Simulation summary

At the PET-OMat-S (machine-learned potential) level, the (112̄0) surface plane of PtSeTe in P3m1 (film thickness 3.9 Å) shows a surface energy of 0.48 J/m2.
At the r2SCAN level, the (001) surface plane of Al₄GeO₈ in C2/m (film thickness 7.6 Å) (remark: doubtful: it includes the strain energy of another functional's geometry) shows a surface energy of 1.61 J/m2.